Computed values

HSE06 hybrid DFT run on BaPdCl4 (Pbcn), Cu substituting for Pd, 1 in 4 finished: calculated largest spacing between adjacent energy levels near the Fermi level = 2.667 eV, calculated energy of the lowest unoccupied state relative to the highest occupied state = 2.667 eV, total magnetic moment per cell = 1 Bohr magnetons, largest local magnetic moment (spin contribution) = 0.631 Bohr magnetons
HSE06 hybrid DFT run on rock-salt CaO, Sc substituting for Ca (ScCa), 1 out of 16 finished: calculated largest spacing between adjacent energy levels near the Fermi level = 5.061 eV, calculated energy of the lowest unoccupied state relative to the highest occupied state = 0.000 eV [lab value: undoped CaO (rocksalt, Fm-3m): band gap = 6.9 eV]
r2SCAN meta-GGA run on SrPd₁₂ (Immm, #71), neutral Pd vacancy (VPd) (site 1 of 3), 26 atoms per supercell finished: mean outward NN displacement Δr around the defect = -0.063 angstrom, max. displacement of host atoms = 0.143 angstrom
DFT-LDA run on SrHSBr (P6₃mc, #186), (112̄0) surface, 11.7 Å thick finished: IP = 5.96 eV
r²SCAN+rVV10 run on half-Heusler VRuSb finished: E_form = -0.31 eV/atom
GGA-PBEsol run on Ti₄RuCoCu₂ (P4mm, #99), (110) surface, 4.3 Å thick finished: surface energy = 2.03 J/m^2
r2SCAN meta-GGA run on ScPdSi, thin film exposing the (112̄0) face, ~11 Å thick, indexed on the ordered crystal's axes, outermost Pd replaced by Au finished: work function = 4.52 eV
r²SCAN+rVV10 run on Pt4S4Se3Te (P3m1), Cr substituting for Pt (next to 6 Se), 1 in 12 finished: average DOS within approximately ±0.4 eV of the Fermi level = 0.166 states/eV per atom, spin polarization near EF = 9.02 %, total magnetic moment per cell = 2.867 Bohr magnetons, largest local magnetic moment (spin contribution) = 3.019 Bohr magnetons